Formula	Space group	Case	Theory	Calculated widest gap near the Fermi level [eV]	Calculated gap between filled and empty levels [eV]	Net spin moment of the cell [μB]	Largest spin moment on one atom [μB]
Cs<sub>2</sub>RbAlCl<sub>6</sub>	Fm-3m	neutral Cl self-interstitial, 30 atoms per supercell	DFT-HSE06	3.764	2.015	1	0.575